DFT results

A Zn atom (bonded to 4 O; 3.63 Å from the defect) at an O vacancy holding one H (charge +1; as H on metal; the missing O was bonded to 1 In, 1 Ga and 1 Zn; nearest metals Ga at 1.5 Å, Zn at 2.4 Å, In at 3.3 Å, Zn at 3.4 Å and Zn at 3.4 Å) in low-density non-crystalline InGaZnO4 (mass density 5.24 g/cm³) was studied in r2SCAN meta-GGA (remark: such values missed their lab check; a learned potential made the glass), where its quadrupole coupling C_Q of ⁶⁷Zn equals 39.2 MHz and its field-gradient asymmetry η equals 0.43.